First-principles data

rev-vdW-DF2 predicts that CCCHCO/Mo(110) has a shortest bond from adsorbate C to surface Mo of 2.03 Å, a shortest bond from adsorbate O to surface Mo of 2.14 Å, a longest C-C bond length within the adsorbate of 1.45 Å, a C-H bond length within the adsorbate of 1.09 Å and a C-O bond length within the adsorbate of 1.34 Å.